First-principles data

Crystal & Symmetry & System & Method & Remark & Result & experiment \\
\hline
tetragonal SrSiN$_{2}$ & I$\bar{4}$2d & - & r²SCAN & - & bulk modulus B 146 GPa & - \\
(100)-oriented orthorhombic Th$_{3}$Si$_{4}$ surface & Immm & - & r²SCAN & - & vacuum work function 3.16 eV & - \\
rhombohedral ErPr$_{3}$O$_{6}$ & R$\bar{3}$ & - & r²SCAN & - & ρ$_{calc}$ 6.76 g/cc; energy above the convex hull of competing phases -6 meV per atom & - \\
KPb2BiSe2S2 & R-3m & neutral Pb vacancy & r²SCAN & - & vacancy-induced Δμ$_{tot}$ 0.00 μ_B & - \\
SiB4CP4 & Cm & (20-1) surface & r²SCAN+rVV10 & may be polar & surface energy γ 2.65 J/m^2 & - \\
hexagonal BiMg$_{2}$Ba$_{6}$ & P$\bar{6}$2m & - & r²SCAN+rVV10 & - & bulk modulus B 14 GPa & - \\
tetragonal W$_{2}$Ta$_{5}$C$_{5}$ & P4/nmm & - & r²SCAN & - & bulk modulus B 331 GPa & - \\
(100)-oriented orthorhombic CaGe surface & Cmcm & - & r²SCAN & - & surface energy γ 1.09 J/m^2 & - \\
Ti2Al4C5 & R-3m & (0001) surface & r²SCAN & - & vacuum work function 3.88 eV & - \\
rhombohedral V$_{2}$Ca$_{3}$O$_{8}$ & R$\bar{3}$c & ion: Cu, by: interstitial, directions: 1 & r²SCAN (on a learned potential's structures, which DFT didn't relax again where its forces were small, with any size correction from that potential's own relaxations) & - & copper interstitial migration energy along the most favorable pathway 2.96 eV & - \\
orthorhombic La$_{2}$SeS$_{2}$ & Pnma & - & HSE06+D3 & - & formation enthalpy -2.50 eV/atom & - \\
tetragonal Ba$_{7}$I$_{2}$F$_{12}$ & I4/mmm & - & r²SCAN & - & bulk modulus B 30 GPa & - \\
tetragonal Bi$_{2}$Ga$_{2}$Rh$_{4}$K & P4/mmm & - & r²SCAN & - & ρ$_{calc}$ 8.97 g/cc; crystal binding energy relative to isolated atoms 4.13 eV/atom; electronic density of states at the Fermi level N(E$_{F}$) 0.366 per eV per atom & - \\
tetragonal Ga$_{7}$Be$_{3}$Ir$_{10}$ & P4mm & - & r²SCAN & - & ρ$_{calc}$ 15.60 g/cc; energy above the convex hull of competing phases -3 meV per atom; crystal binding energy relative to isolated atoms 5.64 eV/atom; electronic density of states at the Fermi level N(E$_{F}$) 0.13 per eV per atom & - \\
hexagonal WHgS$_{2}$ & P$\bar{6}$m2 & - & HSE & - & computed smallest direct gap 0.07 eV; computed band gap including spin-orbit coupling 0.06 eV & - \\
pyrochlore V$_{2}$Lu$_{2}$O$_{7}$ & - & - & harmonic phonons in HSE06 (with PBEsol+U's Born charges) & - & wavenumber of the lowest-lying q = 0 optical phonon at the HSE06 level (negative for an unstable mode) 29 cm⁻¹; highest Γ-point phonon frequency without LO-TO splitting (HSE06) 790 cm⁻¹; minimum phonon frequency over cell-doubling q-points from HSE06 (negative values denote imaginary frequencies) 29 cm⁻¹; HSE06 most negative phonon frequency (0 if no imaginary modes) 0 cm⁻¹; highest HSE06 phonon frequency 814 cm⁻¹; average phonon frequency (HSE06) 338 cm⁻¹ & - \\
(311)-oriented cubic Ga$_{2}$Fe$_{6}$N surface & Fm$\bar{3}$m & - & r²SCAN & - & vacuum work function 4.44 eV & - \\
rhombohedral W$_{6}$BaO$_{12}$ & R$\bar{3}$ & ion: O, by: vacancy, directions: 1 & r²SCAN (on a learned potential's structures, which DFT didn't relax again where its forces were small, with any size correction from that potential's own relaxations) & here with no correction for the supercell's size & O vacancy migration barrier along the lowest-energy path 1.97 eV & - \\
(201)-oriented monoclinic Zr$_{10}$C$_{9}$ surface & C2/c & - & r²SCAN & - & surface energy γ 1.77 J/m^2 & - \\
monoclinic RuTiGa$_{14}$Bi$_{8}$O$_{36}$ & P2 & - & r²SCAN & - & ion-clamped dielectric constant (r²SCAN) 4.53 & - \\
cubic perovskite CaRbF$_{3}$ & - & - & PBE0 & - & electronic band gap at the PBE0 level 9.45 eV & band gap 10.9 eV \\
MgPt2Al & Fm-3m & (331) surface & r²SCAN & - & surface energy γ 1.29 J/m^2 & - \\
orthorhombic AlPd$_{4}$Ni$_{2}$Si$_{5}$ & Pmc2$_{1}$ & - & r²SCAN & - & formation enthalpy -0.53 eV/atom & - \\
tetragonal CoSr$_{2}$GeO$_{6}$ & P4/mmm & - & r²SCAN & - & volume per atom 11.0 A^3/atom & - \\